Computed values

BiGeSbO6 in P312 was studied in hybrid DFT (HSE06), where its ΔH$_f$ equals -1.47 eV atom⁻¹.

tetragonal PtMoTe in #129 was studied in r2SCAN+rVV10, where its ΔH$_f$ equals 0.03 eV atom⁻¹.

Within r2SCAN+rVV10, KMgBr3 in P63/mmc is found to have a ΔH$_f$ of -1.80 eV atom⁻¹.

La2ThBe3Si3 in P63/mcm was studied in DFT (r2SCAN), where its ΔH$_f$ equals -0.63 eV atom⁻¹.